With r2SCAN, we obtain for an In atom (bonded to 5 O and 1 H; to 5 O without the defect; 2.04 Å from the defect) at interstitial H (charge -1; as H on metal; nearest metals Ga at 1.6 Å, In at 2.0 Å, Ga at 2.7 Å, In at 2.7 Å and Ga at 3.3 Å) in amorphous In-Ga oxide (In:Ga = 1:1) (remark: not checked against measurements; a learned potential made the glass; usually not the lowest form at this charge; without the cell's charged background, about 0.2 eV higher per unit of positive charge; with the core hole its sign may differ) an In 1s binding energy shift in the initial-state approximation, relative to the In mean in the pristine film of -0.06 eV and an initial-state indium 1s core-electron binding energy minus that of the same atom without the defect of 0.06 eV. Calculations on Ge_i in amorphous ZrO2 (charge state +4, averaged over cells) with DD-PBE0 on r2SCAN geometries (remark: not checked against measurements; a learned potential made the glass; a lower path may be missing; a saddle is unconfirmed) yield an energy barrier to migrate 10 Å from the most stable site of 4.12 eV. Calculations on the reaction CH3C(CH)NCCHN* → CH2C(CH)NCCHN* + H* on Co/Si-terminated CoSi2(110) with rev-vdW-DF2 yield a C-H bond length in the transition state (breaking bond) of 1.55 angstrom, an imaginary frequency of the transition state (magnitude, rigid slab) of 862 cm⁻¹, a total net Bader charge of the adsorbed species in the TS geometry of -3.57 e and a change in forward activation energy on including zero-point energy of -0.15 eV. Calculations on zirconium-site tantalum paired with zirconium-site calcium in monoclinic zirconium oxide (charge -2, spin 1/2, about C1 symmetry, nucleus: Zr with 7 O at 1.98 to 2.34 Å, 3.9 Å from the atom with the most spin) with DD-PBE0 on HSE06 geometries (remark: hardly checked against measurements for such a metal; the isotropic part lacks core polarization) yield an axial hyperfine parameter b of ⁹¹Zr (defined by A∥ = a + 2b) of 1.31 MHz. With r2SCAN+rVV10, we obtain for the band of the antisymmetric Mo-O stretch of OH bonded to three Mo (one mode per cell) at the reacting site after the step H2O → OH* + H* (H2O dissociates at a bond to H) on bare Mo(110) (1.1 nm² cell) (remark: not checked against measurements; the product may have lower forms) an IR intensity per cell from the dynamic dipole normal to the surface of 0.1 km/mol. With r2SCAN, we obtain for the V_Ti–P complex in dititanium nitride (Ti2N) in P42/mnm, #136 (P coordinated by 5 Ti and 1 N, host N displaced from the lattice sites) (remark: rough, from a coarse k-mesh) a V_rel of 7.8 Å3. Calculations on Ga in place of one Si atom 0.4 Å below the Si-terminated ZrSi2(021) surface (axes c < a < b) with r2SCAN+rVV10 on rescaled rev-vdW-DF2 geometries (remark: the same calculation in rev-vdW-DF2 missed its lab check on pure metals) yield a formation energy of substitutional Ga at the Si site relative to GaH3(g) − 3/2 H2(g) and Si(s) of -1.41 eV and an energy of the impurity at this site relative to the same kind of site 5.3 Å deep (negative means more stable here) of -0.07 eV. With HSE06-D3(BJ)//r2SCAN+rVV10, we obtain for the reaction O-H* + InMe3 → O-InMe2* + CH4 (first ligand exchange) on 4H-SiC(0001), with one OH on each top Si atom (cell area 0.98 nm²) (remark: r2SCAN+rVV10 missed its lab check on barriers; on the hexagonally stacked one of this polytype's two terraces) an activation energy from the adsorbed state of 0.63 eV, an ETS relative to the separated reactants of -0.08 eV, a reverse energy barrier from the product state before desorption of 1.78 eV and an effective barrier with desorption included (largest climb from any state to a later one along the reaction path) of 0.63 eV. Calculations on a capacitor at V = 0 (film: wurtzite Al0.67Sc0.33N (0001), both electrodes: TiN (111) with Ti termination) (8 cation planes thick, ordered alloy with zigzag chains of the minority cation, rock-salt TiN strained to the film, abrupt single-domain model, Ta replacing the metal in the electrode's first plane at the top interface, P pointing toward the top interface) with TASK on r2SCAN+rVV10 geometries (remark: the same calculation in HSE06 missed its lab check; the electrode is strained by up to 5.6%) yield a Schottky barrier for electrons ΦBn (P away from the contact) of 0.92 eV, an electron Schottky barrier height with polarization pointing toward the interface of 1.87 eV, a Φp (P pointing away from the interface) of 3.09 eV and a hole barrier height for polarization directed toward the interface of 2.14 eV. Calculations on silicon at a Σ13 (510)[001] symmetrical tilt grain boundary in body-centered cubic tungsten (at interstitial sites, 3.91 atoms nm⁻² of solute) with r2SCAN + Landauer transport (remark: this method missed its lab check on pure metals' clean boundaries; may not be converged) yield a solute contribution to the specific grain boundary resistance of 0.544 fΩ m², an area-normalized resistance of 1.33 fΩ m², an electron reflection coefficient R (mean) of 53.9 % and a specific Landauer conductance (per unit area) of 0.4048 ×10¹⁵ S/m². With rev-vdW-DF2, we obtain for an ordered monolayer of the thiol C18H38S (R-SH → RS* + ½ H2, R = octadecyl) on adsorbate-free Nb(110) surface (remark: not checked against measurements; a small difference, which magnifies errors) a differential reaction energy per molecule from 3.72 to 4.34 molecules/nm² (negative = favorable) of -4.3 eV and a differential reaction energy per molecule from 4.34 to 5.21 molecules/nm² (negative = favorable) of -3.1 eV. With PBEsol, we obtain for a 5-atom Sb cluster on TiN(111), with a full layer of O in the places of the next N (unreacted with the surface) (remark: the same calculation in r2SCAN+rVV10 missed its lab check; an idealized termination; the flat form isn't level) an energy of the non-flat (heaped or upright) geometry referenced to the flat-lying geometry of -1.69 eV. Calculations on perovskite CaTiO3 with 4 Na for Ca and 4 Ta for Ti in 8 formula units (one quasi-random cell, stress-free, space group P1, pseudocubic axes a ≤ b ≤ c) with r2SCAN+rVV10 (remark: not checked against measurements; the perovskite cell's tilts and polarity may come from its cation order) yield an avg. ∠M–X–M (X = anion linking MX₆ octahedra) of 154.6 deg and a maximum deviation of the cell angles from 90° of 1.0 deg. With PBEsol at r2SCAN's lattice, we obtain for hydrogen in an interstitial position paired with aluminum-site magnesium in wurtzite aluminum nitride (Cs-symmetric defect, net charge 0) a d(H–N) at the defect of 1.050 angstrom and a d(H···N) from the defect H to the closest acceptor it faces of 2.153 angstrom. Calculations on an O atom (bonded to 4 In; 3.19 Å from the defect) at an O vacancy (charge 0; the missing O was bonded to 2 In and 2 Zn; nearest metals Zn at 1.6 Å, Zn at 1.7 Å, In at 2.0 Å, In at 2.3 Å and Ga at 3.3 Å) in amorphous In-Ga-Zn oxide (In:Ga:Zn = 5:1:3) with LAK on r2SCAN geometries (remark: such values missed their lab check; a learned potential made the glass; the structure isn't a minimum in HSE06) yield a ¹⁷O NMR quadrupolar coupling parameter C_Q of 2.43 MHz. With optB86b-vdW on r2SCAN geometries, we obtain for molybdenum diffusion via vacancies in purple gold (AuAl2) in Fm-3m, #225 (Al-site substitutional–vacancy pair, vacancy also on the Al site) (remark: not checked against measurements; a moment differs between the k-meshes; activation energies built on it missed their lab check) an activation energy for migration in three dimensions of 2.35 eV. With ωB97M-V/SMD//B3LYP-D4, we obtain for the aqueous oxidation of the Si-H bond of SiH3-H by H2O2 with NH3 (3 further explicit waters, etchant at 1 mol/L, its parts already together, multistep oxidation) (remark: this method missed its lab check) a ΔG of the reactant complex vs. separated reactants (25 °C) of 25.5 kJ mol⁻¹, a free energy of the Si–O bond-forming transition state TS1 relative to the isolated reactants at 25 °C of 58.7 kJ mol⁻¹, a G_rel of the intermediate (adduct, 25 °C, separated reactants as reference) of 54.1 kJ mol⁻¹, a ΔG‡ of TS2 for H transfer with O–H formation, Si–H cleavage and O–O cleavage at 25 °C, measured from the separated reactants of 112.0 kJ mol⁻¹ and a product-complex free energy at 25 °C, referenced to the free reactants of -392.7 kJ mol⁻¹. With LAK on r2SCAN geometries, we obtain for an O atom (bonded to 3 In; 2.93 Å from the defect) at an O vacancy holding two H (charge +2; as one H on metal and a hydroxyl; the missing O was bonded to 3 In and 1 Ga; nearest metals In at 2.1 Å, Ga at 2.2 Å, In at 2.2 Å, In at 2.5 Å and In at 3.4 Å) in amorphous In-Ga-O with In:Ga = 3:1 (remark: such values missed their lab check; a learned potential made the glass) a ¹⁷O NMR quadrupolar coupling parameter C_Q of 5.07 MHz. With r2SCAN+rVV10, we obtain for the ligand transfer O* + SOCl2 → O-SOCl* + Cl*, which hands Cl to a top Sc atom (originally bonded to 5 O) on bare bixbyite Sc2O3(111) surface (1.67 nm² supercell) (remark: the ligand ends on another atom) a reaction ZPE change, ΔZPE_rxn (product minus separated reactants) of 0.04 eV. With rev-vdW-DF2//r2SCAN+rVV10, we obtain for the reaction O-H* + Hf(NMe2)4 → O-Hf(NMe2)3* + HNMe2 (first ligand exchange) on hydroxylated rutile SnO2(110) with 4.7 terminal and 4.7 bridging OH groups per nm² (1.29 nm² supercell) (remark: not checked against measurements; sensitive to the slab's thickness) an E_rxn with the gaseous product still adsorbed, relative to the separated reactants of -1.89 eV. Calculations on lanthanum-site iron in A-type lanthanum(III) oxide (spin state with total moment 4 μB for defect charge -1 and 3 μB for defect charge -2) with r2SCAN (remark: it has rearranged away from the named sites; this method missed its lab check) yield a (-2/-1) double acceptor level above the valence band of 3.56 eV and a (-2/-1) double acceptor level below the conduction band of 0.67 eV. Calculations on S on O's site next to W on Hf's site in monoclinic HfO2 in P21/c (charge 0, spin 1, on the O site with 3 Hf at a mean 2.08 Å, about C1 symmetry, nucleus: Hf with 7 O at 2.04 to 2.23 Å, 3.49 Å from the atom with the most spin) with HSE06 (remark: hardly checked against measurements for such a metal; the isotropic part lacks core polarization) yield an A_iso(¹⁷⁷Hf) of 5.53 MHz and an axial part (A∥ − A_iso)/2 of the ¹⁷⁷Hf hyperfine tensor of 0.27 MHz. Calculations on the reaction O-H* + Ti(NEtMe)4 → O-Ti(NEtMe)3* + HNEtMe (first ligand exchange) on OH-terminated α-cristobalite SiO2(101) with 4.9 OH nm⁻² as single silanols (cell area 1.63 nm²) with r2SCAN+rVV10 (remark: the saddle covers only a later part of the step; so low a frequency is only rough) yield a lower bound on the magnitude of the TS imaginary frequency of 55 cm⁻¹. With rev-vdW-DF2, we obtain for an ordered monolayer of the carboxylic acid C5H10O2 (R-COOH → RCOO* + ½ H2, R = butyl) on clean NiAl(110) surface (3.46 molecules/nm², 2 per cell) (remark: not checked against measurements) a SAM formation energy per molecule vs the unfunctionalized surface and gas-phase precursor (negative if exothermic) of -1.75 eV, a reaction energy per unit area relative to the uncoated surface and gas-phase molecules (negative = favorable) of -6.0 eV/nm² and a substrate workfunction (WF) before SAM deposition of 4.89 eV.